Relaxed structures from a DFT study of these cases:
- N on O's site with added H near the interface of amorphous Al2O3 on amorphous InGaZn4O7
- N on O's site near the interface of amorphous Al2O3 on amorphous InGaZn4O7

They can include metastable forms and reference structures, such as a clean host or a free molecule. Learned potentials proposed many of the starting structures, and made any amorphous part.

A periodic cell (Al52Ga11HIn11NO154Zn44, charge +6), relaxed in HSE06:
274
Lattice="11 0 0 0 11 0 0 0 25.5228" pbc="T T T"
Zn 3.588 4.42 0.01
Zn 0.565 1.354 0.075
O 5.536 3.919 0.157
O 8.571 7.746 0.211
Al 10.711 4.597 0.367
Zn 2.262 7.02 0.417
Zn 10.52 7.872 0.369
Zn 5.118 8.667 0.423
Ga 6.666 0.483 0.507
O 7.021 9.718 0.635
In 7.573 5.822 0.659
O 3.227 8.89 0.784
Zn 8.632 2.307 1.378
O 3.029 5.607 1.405
O 6.037 7.196 1.464
O 3.937 1.843 1.595
O 10.442 1.529 1.754
O 7.739 3.969 2.019
O 6.882 1.36 2.105
O 0.93 7.557 2.099
In 7.744 8.424 2.146
In 5.684 3.16 2.177
O 10.856 4.455 2.165
Zn 4.487 6.478 2.361
Zn 1.414 5.643 2.529
O 8.711 6.572 2.571
Zn 2.382 8.878 2.591
Zn 10.619 10.841 2.654
Ga 3.071 0.939 2.936
O 1.653 10.689 2.901
O 9.514 9.296 3.03
Zn 0.359 2.709 3.1
O 4.841 4.807 3.302
Zn 10.459 7.591 3.373
In 8.968 4.746 3.53
O 3.807 7.871 3.607
Zn 6.314 0.53 3.75
O 6.984 9.546 3.718
O 2.183 2.372 3.772
O 4.371 10.908 3.757
O 5.384 2.412 4.253
O 1.983 5.412 4.413
Zn 5.242 8.954 4.352
In 3.445 3.784 4.645
O 10.271 0.122 4.725
O 10.191 3.317 4.673
Zn 5.788 5.645 4.732
Ga 8.66 9.974 4.676
O 0.978 8.416 4.769
Zn 1.097 10.39 4.851
O 9.903 6.349 5.002
Zn 2.6 7.24 5.005
O 7.586 4.864 5.168
O 7.672 0.468 5.338
O 6.401 7.268 5.487
Zn 4.24 0.458 5.604
In 0.383 4.779 5.616
Zn 9.397 1.564 5.811
Ga 8.143 6.688 5.823
In 6.465 3.072 5.891
O 2.368 0.141 6.125
O 4.805 4.494 6.111
O 8.85 8.684 6.097
O 5.085 9.679 6.196
In 10.805 7.95 6.392
O 1.845 3.5 6.493
O 3.239 7.566 6.814
O 5.354 1.471 6.92
Zn 1.4 1.612 6.858
Zn 6.587 10.807 6.854
Zn 5.205 7.903 6.982
O 8.078 2.556 7.116
Zn 2.869 9.514 7.198
O 0.482 6.116 7.257
O 10.617 1.218 7.479
O 8.532 6.591 7.673
O 0.95 8.98 7.76
Zn 4.594 5.173 7.89
Ga 1.888 3.838 8.331
Zn 2.018 7.023 8.255
Zn 4.135 1.128 8.381
Zn 0.067 10.571 8.405
Zn 9.603 2.615 8.492
Zn 10.042 5.493 8.503
O 5.633 6.781 8.501
Zn 6.861 2.209 8.613
In 8.158 8.479 8.578
O 7.011 10.182 8.632
O 2.48 2.105 8.736
O 3.852 10.251 8.724
O 5.767 3.966 8.944
O 2.904 5.244 8.912
O 0.175 3.771 8.966
Zn 7.179 5.538 8.954
O 8.603 4.316 9.43
O 9.55 9.775 9.456
O 5.463 1.443 9.841
O 8.43 1.833 10.001
O 1.15 10.743 10.146
O 10.729 6.181 10.188
O 2.314 7.639 10.156
Zn 5.679 10.473 10.193
O 7.663 7.257 10.27
Zn 5.691 7.452 10.341
Ga 8.457 0.019 10.418
In 2.935 9.608 10.426
Ga 5.126 3.126 10.506
In 2.001 1.631 10.707
Zn 3.381 5.583 10.832
Zn 10.82 4.329 10.889
Ga 8.159 3.465 11.086
O 4.784 8.943 11.131
Zn 10.818 9.692 11.066
O 3.425 3.459 11.155
Ga 0.973 7.012 11.194
Zn 9.148 6.75 11.335
O 7.155 10.337 11.451
O 6.439 3.723 11.618
O 3.313 0.33 11.658
O 0.456 2.657 11.671
O 9.727 0.034 11.825
O 4.926 6.287 11.827
O 9.176 4.87 11.977
O 10.726 8.058 12.024
O 1.842 5.737 12.214
Ga 10.236 1.593 12.498
Zn 6.209 5.258 12.729
O 8.604 2.486 12.858
Zn 2.655 3.7 12.92
Zn 4.743 8.065 12.9
Zn 7.576 9.519 13.064
Al 3.571 0.753 13.309
O 5.162 1.787 13.291
O 2.332 1.922 13.599
O 3.007 7.903 13.75
Zn 9.03 4.448 13.856
Al 2.188 6.358 13.894
O 8.67 8.242 14.027
Zn 10.591 8.287 13.989
O 6.072 8.595 14.209
O 10.219 1.047 14.292
O 7.231 5.075 14.279
O 4.029 10.425 14.347
Ga 8.277 1.509 14.364
N 5.576 2.198 14.387
O 2.999 4.855 14.386
O 0.977 9.745 14.524
O 7.234 10.973 14.589
O 10.618 3.863 14.659
O 0.684 6.826 14.684
Zn 0.894 2.316 14.759
Al 2.682 9.267 14.853
H 4.707 4.666 14.969
Al 5.641 10.021 15.248
O 4.748 2.037 15.304
Al 7.591 7.937 15.416
Al 0.017 10.904 15.424
O 4.933 4.556 15.912
Al 6.658 5.123 15.94
O 8.054 1.727 16.153
Al 3.05 4.589 16.232
O 9.588 10.242 16.212
O 1.014 0.958 16.343
O 1.659 3.484 16.311
Al 10.94 4.117 16.334
O 6.503 6.813 16.308
O 2.558 6.302 16.447
Al 0.863 6.877 16.428
Al 7.905 10.9 16.409
O 3.144 9.086 16.488
O 6.962 9.278 16.469
O 5.455 0.105 16.741
O 8.991 7.478 16.661
O 8.008 4.509 16.873
O 10.754 5.678 17.057
Al 5.028 1.751 17.169
O 0.561 8.455 17.179
Al 9.845 8.874 17.299
O 10.171 3.009 17.375
Al 1.696 2.082 17.491
Al 8.304 2.803 17.57
Al 9.015 5.837 17.712
O 3.405 1.681 17.805
Al 2.146 9.075 17.895
Al 3.457 6.322 18.016
Al 6.443 7.445 18
O 7.694 0.046 18.146
O 6.246 2.668 18.058
O 3.273 4.571 18.072
Al 6.077 10.414 18.29
O 5.098 6.445 18.553
O 2.538 7.553 18.742
O 7.765 6.621 18.778
O 9.582 9.542 18.879
O 2.168 10.519 18.877
O 1.27 2.855 19.019
O 5.785 8.839 18.964
O 8.896 2.048 19.129
Al 10.365 3.175 19.216
O 9.365 4.723 19.168
Al 8.993 0.273 19.434
O 5.146 0.381 19.469
Al 3.379 0.846 19.478
Al 2.624 4.092 19.723
Al 5.869 3.058 19.754
O 1.261 5.405 20
O 3.98 2.799 20.147
O 6.585 4.628 20.152
Al 5.361 5.865 20.227
Al 8.292 5.636 20.261
O 0.819 8.624 20.259
Al 10.093 8.622 20.255
O 10.703 0.422 20.377
Al 1.954 7.175 20.403
Al 1.222 10.375 20.538
O 3.736 5.42 20.635
O 9.488 7.057 20.555
Al 5.031 8.643 20.624
O 7.829 10.851 20.712
O 2.506 0.544 20.996
O 10.616 3.179 21.006
O 3.344 8.329 21.033
Al 6.213 0.398 21.115
O 6.056 2.141 21.25
O 5.938 7.208 21.199
Al 0.616 4.577 21.432
O 5.349 9.974 21.684
Al 10.776 1.584 21.78
O 9.605 9.264 21.8
O 2.211 3.852 21.937
Al 4.403 2.584 21.959
O 8.432 5.611 22.085
O 1.854 6.642 22.129
Al 9.098 7.339 22.282
Al 8.485 10.541 22.367
Al 3.339 5.334 22.498
O 0.965 10.201 22.509
O 9.271 1.214 22.614
Al 2.363 0.394 22.797
O 4.764 4.092 22.825
Al 3.046 8.065 22.801
O 4.066 1.134 22.898
O 6.853 0.358 23.016
O 1.089 1.751 22.999
O 10.833 4.889 23
O 7.685 7.993 23.042
O 4.275 6.813 23.133
Al 6.036 7.255 23.124
O 7.591 3.447 23.42
Al 9.006 4.621 23.388
O 10.49 7.543 23.376
Al 5.087 10.502 23.443
Al 10.656 9.372 23.476
O 3.331 9.793 23.495
Al 7.893 1.735 23.571
Al 0.874 6.381 23.702
Al 1.659 3.357 23.759
Al 6.081 4.263 24.013
O 2.314 5.119 24.047
O 8.996 10.002 24.024
O 5.797 8.857 24.135
O 6.578 5.916 24.231
O 1.983 7.859 24.236
Al 7.734 8.899 24.615
O 3.068 2.798 24.685
Al 2.158 9.566 24.989
O 5.074 0.346 25.12
O 0.455 3.219 25.131
O 2.2 0.373 25.188
O 9.11 4.76 25.16
O 0.348 9.534 25.186
O 7.986 1.501 25.275
Al 3.663 1.374 25.425
O 0.403 6.144 25.465

A periodic cell (Al52Ga11HIn11NO154Zn44, charge +6), relaxed in HSE06:
274
Lattice="11 0 0 0 11 0 0 0 25.5228" pbc="T T T"
Zn 3.603 4.435 0.006
Zn 0.576 1.366 0.086
O 5.554 3.951 0.156
O 8.581 7.756 0.211
Al 10.722 4.61 0.362
Zn 2.272 7.032 0.412
Zn 10.529 7.885 0.355
Zn 5.129 8.672 0.425
Ga 6.679 0.495 0.505
O 7.042 9.733 0.638
In 7.575 5.831 0.653
O 3.239 8.893 0.788
Zn 8.64 2.316 1.381
O 3.033 5.616 1.402
O 6.043 7.204 1.467
O 3.95 1.861 1.605
O 10.444 1.533 1.76
O 7.745 3.977 2.015
O 6.892 1.366 2.109
O 0.933 7.563 2.1
In 7.75 8.431 2.147
In 5.694 3.167 2.176
O 10.861 4.463 2.161
Zn 4.491 6.483 2.359
Zn 1.419 5.651 2.527
O 8.715 6.577 2.574
Zn 2.385 8.882 2.59
Zn 10.613 10.847 2.665
Ga 3.071 0.94 2.929
O 1.651 10.69 2.908
O 9.513 9.298 3.045
Zn 0.36 2.716 3.1
O 4.84 4.808 3.297
Zn 10.457 7.589 3.368
In 8.972 4.747 3.525
O 3.804 7.868 3.611
Zn 6.314 0.532 3.748
O 6.981 9.541 3.726
O 2.182 2.37 3.77
O 4.37 10.906 3.752
O 5.386 2.412 4.254
O 1.978 5.407 4.414
Zn 5.237 8.953 4.351
In 3.443 3.78 4.637
O 10.264 0.118 4.74
O 10.188 3.316 4.671
Zn 5.787 5.64 4.728
Ga 8.654 9.966 4.692
O 0.974 8.412 4.775
Zn 1.091 10.386 4.852
O 9.899 6.346 5.007
Zn 2.595 7.234 5.006
O 7.583 4.85 5.162
O 7.662 0.46 5.347
O 6.404 7.257 5.494
Zn 4.226 0.455 5.595
In 0.379 4.771 5.621
Zn 9.383 1.559 5.823
Ga 8.14 6.655 5.829
In 6.454 3.066 5.901
O 2.357 0.139 6.128
O 4.797 4.49 6.103
O 8.841 8.677 6.128
O 5.061 9.666 6.201
In 10.8 7.942 6.395
O 1.834 3.486 6.496
O 3.227 7.551 6.82
Zn 6.566 10.796 6.849
O 5.333 1.458 6.918
Zn 1.371 1.6 6.862
Zn 5.194 7.883 6.979
O 8.063 2.547 7.127
Zn 2.862 9.502 7.185
O 0.47 6.109 7.264
O 10.592 1.2 7.49
O 8.524 6.544 7.677
O 0.946 8.968 7.77
Zn 4.584 5.165 7.881
Ga 1.867 3.824 8.335
Zn 1.998 7.008 8.259
Zn 4.097 1.121 8.367
Zn 0.032 10.549 8.409
Zn 9.576 2.585 8.523
Zn 10.04 5.477 8.52
O 5.625 6.762 8.498
In 8.139 8.45 8.55
Zn 6.846 2.168 8.62
O 6.995 10.167 8.626
O 2.443 2.085 8.744
O 3.813 10.245 8.733
O 0.148 3.759 8.95
O 5.766 3.943 8.915
O 2.896 5.227 8.902
Zn 7.175 5.504 8.963
O 8.596 4.278 9.482
O 9.52 9.739 9.453
O 5.418 1.421 9.832
O 8.387 1.785 10.02
O 10.706 6.121 10.236
O 7.654 7.236 10.249
O 2.258 7.581 10.181
Zn 5.616 10.437 10.151
O 1.081 10.716 10.157
Zn 5.696 7.43 10.344
In 2.857 9.565 10.401
Ga 8.385 10.958 10.403
Ga 5.094 3.119 10.47
In 1.943 1.619 10.708
Zn 3.353 5.628 10.805
Zn 10.725 4.267 10.896
O 3.396 3.438 11.128
Ga 8.096 3.449 11.129
O 4.717 8.91 11.082
Zn 10.76 9.642 11.076
Ga 0.936 6.951 11.259
Zn 9.099 6.711 11.358
O 7.083 10.253 11.425
O 0.336 2.567 11.613
O 6.367 3.733 11.613
O 3.181 0.245 11.696
O 4.899 6.282 11.835
O 9.611 10.921 11.878
O 9.11 4.86 12.028
O 10.683 8.014 12.057
O 1.873 5.731 12.284
Ga 10.142 1.509 12.462
O 8.55 2.454 12.827
Zn 6.045 5.176 12.841
Zn 2.842 3.826 12.938
Zn 4.727 8.063 12.852
O 5.263 1.55 12.978
Zn 7.561 9.499 13.058
Al 3.536 0.873 13.235
O 2.361 2.069 13.554
O 2.99 7.97 13.701
Zn 8.949 4.455 13.911
Al 2.276 6.373 13.949
N 5.764 1.973 14.05
O 8.579 8.143 14.015
Zn 10.515 8.215 14.021
O 5.943 8.71 14.185
O 10.196 1.108 14.29
O 7.105 4.92 14.343
Ga 8.216 1.559 14.372
O 3.236 4.951 14.395
O 0.849 9.743 14.497
O 3.787 10.632 14.545
O 7.308 10.937 14.615
Zn 0.861 2.408 14.666
O 10.597 3.944 14.656
O 0.779 6.894 14.742
Al 2.483 9.181 14.852
O 4.957 1.952 14.974
Al 5.785 10.047 15.326
H 3.596 0.023 15.425
Al 10.996 10.971 15.414
Al 7.587 7.853 15.459
Al 6.517 4.976 16.017
O 1.099 1.007 16.243
O 8.046 1.76 16.164
O 1.727 3.552 16.237
Al 3.247 4.556 16.204
O 9.608 10.271 16.24
O 5.017 4.003 16.299
Al 10.996 4.159 16.325
O 6.435 6.74 16.294
O 2.675 6.311 16.415
Al 7.942 10.934 16.445
Al 0.956 6.869 16.492
O 3.05 9.168 16.46
O 6.979 9.242 16.475
O 8.982 7.474 16.648
O 5.504 0.26 16.685
O 8.007 4.516 16.874
Al 5.131 2.185 16.979
O 10.788 5.707 17.074
O 0.559 8.454 17.193
O 10.214 3.042 17.349
Al 9.847 8.87 17.297
Al 1.788 2.14 17.407
Al 8.326 2.831 17.602
O 3.521 1.774 17.692
Al 9.011 5.826 17.697
Al 2.116 9.118 17.921
Al 3.47 6.332 18.03
Al 6.437 7.487 17.988
O 3.235 4.615 18.108
O 7.69 0.041 18.164
O 6.405 2.625 18.156
Al 6.021 10.557 18.294
O 5.102 6.493 18.576
O 2.522 7.569 18.713
O 7.77 6.649 18.761
O 2.185 10.601 18.835
O 5.755 8.92 18.91
O 9.587 9.548 18.874
O 1.331 2.835 18.977
O 8.983 2.029 19.107
Al 10.423 3.17 19.188
O 9.364 4.713 19.158
Al 9.004 0.272 19.44
Al 3.408 0.964 19.437
O 5.132 0.415 19.543
Al 2.638 4.117 19.729
Al 5.927 3.071 19.791
O 1.264 5.42 20.005
O 4.007 2.819 20.137
O 6.6 4.663 20.173
Al 8.309 5.659 20.249
Al 5.373 5.898 20.238
Al 10.121 8.645 20.25
O 0.849 8.668 20.217
O 10.716 0.421 20.385
Al 1.967 7.195 20.395
O 9.516 7.076 20.543
Al 1.251 10.422 20.506
O 3.747 5.45 20.645
Al 5.04 8.69 20.592
O 7.837 10.881 20.726
O 2.524 0.594 20.965
O 10.664 3.179 20.981
O 3.353 8.357 21.013
Al 6.213 0.416 21.139
O 5.951 7.257 21.182
O 6.076 2.167 21.293
Al 0.629 4.588 21.432
O 5.371 9.975 21.706
Al 10.793 1.593 21.777
O 9.624 9.28 21.796
O 2.231 3.865 21.93
Al 4.409 2.604 21.964
O 8.451 5.637 22.076
O 1.863 6.671 22.122
Al 9.112 7.363 22.271
Al 8.499 10.558 22.371
Al 3.353 5.358 22.497
O 0.995 10.212 22.49
O 9.287 1.236 22.618
Al 2.388 0.409 22.759
O 4.771 4.115 22.828
Al 3.056 8.093 22.789
O 4.08 1.148 22.893
O 6.869 0.371 23.033
O 1.11 1.758 23
O 10.845 4.899 22.996
O 7.701 8.021 23.034
O 4.288 6.842 23.12
Al 6.048 7.289 23.109
O 7.605 3.472 23.418
Al 9.015 4.648 23.385
O 10.505 7.559 23.37
Al 10.68 9.389 23.465
O 3.341 9.818 23.499
Al 5.102 10.514 23.454
Al 7.905 1.758 23.569
Al 0.888 6.399 23.697
Al 1.674 3.365 23.76
Al 6.094 4.288 24.007
O 2.326 5.133 24.04
O 9.019 10.015 24.023
O 5.813 8.872 24.145
O 6.591 5.943 24.216
O 2 7.876 24.232
Al 7.752 8.915 24.614
O 3.085 2.809 24.687
Al 2.173 9.584 24.994
O 5.082 0.361 25.127
O 0.468 3.23 25.131
O 2.212 0.382 25.249
O 9.121 4.781 25.157
O 0.362 9.546 25.177
O 7.993 1.522 25.275
Al 3.67 1.386 25.438
O 0.415 6.157 25.458

A periodic cell (Al52Ga11HIn11NO154Zn44, charge +5, net moment 1 μB), relaxed in HSE06:
274
Lattice="11 0 0 0 11 0 0 0 25.5228" pbc="T T T"
Zn 3.607 4.4 0.02
Zn 0.614 1.363 0.127
O 5.566 3.922 0.149
O 8.611 7.748 0.192
Al 10.756 4.595 0.36
Zn 2.295 6.996 0.396
Zn 10.565 7.88 0.401
Zn 5.15 8.658 0.384
Ga 6.707 0.491 0.485
O 7.057 9.723 0.592
In 7.622 5.832 0.651
O 3.257 8.861 0.772
Zn 8.653 2.34 1.365
O 3.034 5.593 1.427
O 6.062 7.201 1.438
O 3.956 1.882 1.621
O 10.46 1.573 1.772
O 7.774 4.003 2.034
O 6.908 1.371 2.083
O 0.916 7.588 2.106
In 7.764 8.448 2.128
In 5.728 3.187 2.179
O 10.879 4.485 2.156
Zn 4.504 6.504 2.348
Zn 1.405 5.687 2.56
O 8.736 6.615 2.584
Zn 2.393 8.906 2.576
Zn 10.637 10.896 2.685
Ga 3.059 0.972 2.949
O 1.652 10.707 2.937
O 9.523 9.356 2.997
Zn 0.335 2.775 3.143
O 4.891 4.853 3.31
Zn 10.469 7.652 3.445
In 8.945 4.813 3.599
O 3.796 7.878 3.594
Zn 6.291 0.54 3.731
O 6.961 9.566 3.684
O 2.179 2.416 3.787
O 4.357 10.949 3.751
O 5.427 2.432 4.232
Zn 5.247 8.925 4.388
O 1.958 5.436 4.465
In 3.45 3.846 4.566
Ga 8.652 10.011 4.639
O 10.171 3.37 4.696
O 10.257 0.177 4.762
Zn 5.77 5.709 4.8
O 0.946 8.428 4.814
Zn 1.073 10.403 4.903
Zn 2.6 7.292 5.024
O 9.902 6.346 5.057
O 7.557 4.939 5.234
O 7.643 0.459 5.367
Zn 4.214 0.497 5.605
O 6.343 7.335 5.57
In 0.333 4.853 5.711
Zn 9.377 1.611 5.861
In 6.455 3.088 5.892
Ga 8.115 6.824 5.917
O 8.864 8.665 5.927
O 2.34 0.232 6.138
O 4.757 4.467 6.083
O 4.948 9.718 6.153
In 10.764 8.019 6.482
O 1.673 3.568 6.673
O 3.225 7.64 6.825
Zn 6.55 10.702 6.817
Zn 1.371 1.659 6.903
O 5.342 1.455 6.962
O 8.066 2.591 7.126
Zn 5.281 8.076 7.173
Zn 2.793 9.561 7.219
O 0.4 6.2 7.407
O 10.569 1.438 7.578
O 0.83 9.242 7.714
O 8.497 6.734 7.786
Zn 4.554 5.099 7.864
Zn 2.104 6.909 8.188
Zn 4.058 1.15 8.428
O 6.636 9.581 8.397
Zn 6.825 2.171 8.543
Ga 1.79 3.823 8.508
O 5.523 6.683 8.517
Zn 10.953 10.749 8.479
Zn 9.604 2.818 8.589
Zn 10.032 5.715 8.835
O 3.745 10.265 8.79
O 2.405 2.108 8.886
O 5.775 3.91 8.892
O 2.923 5.188 8.925
Zn 7.113 5.547 8.923
In 8.16 8.391 9.076
O 0.213 4.064 9.408
O 8.594 4.404 9.39
O 9.377 10.031 9.556
O 5.523 1.379 9.81
O 2.215 7.576 10.016
Zn 5.514 10.275 9.987
O 8.438 1.942 10.102
O 1.044 10.866 10.193
O 10.127 7.025 10.324
Zn 5.423 7.303 10.339
Ga 5.169 3.079 10.456
In 2.736 9.571 10.468
Ga 8.341 0.203 10.629
O 7.378 7.093 10.551
Zn 3.184 5.517 10.848
In 1.942 1.643 10.925
Ga 8.211 3.596 11.054
Ga 0.768 7.221 11.051
O 4.596 8.83 11.119
Zn 10.68 9.9 11.149
O 3.486 3.437 11.159
O 7.007 10.2 11.256
Zn 0.074 4.362 11.395
O 3.382 0.268 11.599
O 6.468 3.737 11.577
O 0.228 2.473 11.815
Zn 8.795 6.817 11.839
O 4.705 6.162 11.906
O 9.255 4.865 12.018
O 1.473 5.741 12.02
O 0.597 8.626 12.16
O 9.406 10.939 12.161
Zn 6.096 5.219 12.717
Ga 10.029 1.504 12.82
Zn 4.699 8.011 12.886
Zn 7.553 9.554 12.955
O 8.452 2.497 13.068
Zn 3.39 3.47 13.062
Al 3.651 0.64 13.258
O 2.395 1.823 13.425
O 4.967 1.984 13.378
Al 2.006 6.263 13.728
O 8.737 8.029 13.66
O 3.025 7.712 13.81
Zn 8.998 4.389 13.911
Zn 10.737 8.431 13.908
O 6.15 8.522 14.112
O 7.206 5.065 14.223
O 2.764 4.742 14.265
O 4.087 10.321 14.32
O 10.682 1.179 14.445
Ga 7.432 1.767 14.367
Zn 0.999 2.607 14.37
N 5.543 2.295 14.534
O 7.152 10.942 14.464
O 10.679 4.027 14.603
O 0.582 6.808 14.594
O 1.114 9.727 14.666
Al 2.76 9.128 14.869
Al 5.697 9.956 15.204
H 4.646 5.814 15.337
Al 7.682 7.884 15.259
O 4.704 2.377 15.532
Al 0.2 10.947 15.538
O 4.83 4.98 15.794
Al 6.641 5.137 15.884
O 9.659 10.154 16.032
O 8.026 1.696 16.082
Al 3.011 4.484 16.094
O 1.662 3.286 16.227
O 6.575 6.836 16.232
Al 10.96 3.992 16.304
Al 0.793 6.782 16.33
O 7.084 9.267 16.309
Al 8.031 10.876 16.261
O 2.469 6.178 16.377
O 9.078 7.432 16.475
O 3.3 8.907 16.483
O 5.483 0.061 16.695
O 7.957 4.452 16.814
O 1.01 0.608 16.857
O 10.752 5.563 17.024
O 0.608 8.342 17.145
Al 5.03 1.683 17.209
Al 9.904 8.83 17.19
O 10.115 2.945 17.328
Al 1.721 1.987 17.527
Al 8.268 2.725 17.549
Al 9.03 5.746 17.639
Al 2.211 8.921 17.833
O 3.424 1.579 17.891
Al 3.486 6.226 17.881
Al 6.473 7.394 17.94
O 3.301 4.47 17.96
O 7.803 10.993 18.024
O 6.284 2.618 18.06
Al 6.186 10.379 18.214
O 5.128 6.385 18.471
O 7.826 6.598 18.676
O 2.593 7.416 18.704
O 9.641 9.473 18.791
O 5.855 8.805 18.892
O 2.35 10.248 18.936
O 1.264 2.888 18.969
O 8.911 1.992 19.116
O 9.353 4.666 19.127
Al 10.365 3.132 19.177
Al 9.065 0.212 19.364
O 5.236 0.324 19.413
Al 3.445 0.591 19.415
Al 2.651 4.062 19.636
Al 5.899 3.072 19.739
O 1.284 5.341 19.996
O 4.071 2.916 20.138
O 6.61 4.649 20.119
Al 8.306 5.614 20.217
Al 5.356 5.864 20.179
O 0.853 8.509 20.239
Al 10.133 8.562 20.186
O 10.767 0.34 20.323
Al 2.039 7.077 20.372
O 9.467 7.028 20.505
Al 1.285 10.254 20.508
O 3.72 5.469 20.595
Al 5.072 8.638 20.572
O 7.876 10.801 20.642
O 2.523 0.53 20.917
O 10.652 3.112 20.975
O 3.386 8.323 21.006
Al 6.275 0.384 21.068
O 5.97 7.2 21.143
O 6.108 2.122 21.209
Al 0.66 4.495 21.416
O 5.382 9.971 21.638
Al 10.836 1.513 21.73
O 9.65 9.223 21.739
Al 4.446 2.595 21.911
O 2.258 3.816 21.962
O 8.47 5.579 22.056
O 1.91 6.617 22.122
Al 9.128 7.311 22.239
Al 8.533 10.504 22.306
O 1.025 10.151 22.448
Al 3.369 5.321 22.488
O 9.318 1.173 22.561
Al 2.42 0.374 22.706
O 4.106 1.123 22.816
O 4.812 4.093 22.802
Al 3.079 8.057 22.773
O 6.905 0.337 22.97
O 1.141 1.697 22.977
O 10.875 4.85 22.977
O 7.719 7.974 23.007
O 4.318 6.808 23.106
Al 6.072 7.242 23.091
O 10.528 7.508 23.323
O 7.633 3.421 23.409
Al 9.046 4.603 23.37
Al 10.703 9.331 23.428
Al 5.125 10.516 23.406
Al 7.955 1.705 23.54
O 3.356 9.814 23.481
Al 1.709 3.322 23.748
Al 0.912 6.362 23.678
Al 6.121 4.252 24.002
O 9.042 9.973 23.966
O 2.36 5.103 24.054
O 5.83 8.86 24.096
O 6.621 5.908 24.212
O 2.029 7.852 24.216
Al 7.776 8.89 24.58
O 3.118 2.766 24.673
Al 2.191 9.563 24.984
O 5.111 0.374 25.089
O 0.501 3.209 25.121
O 9.15 4.748 25.148
O 0.381 9.515 25.134
O 2.235 0.349 25.324
O 8.047 1.488 25.253
O 0.436 6.147 25.444
Al 3.689 1.364 25.469
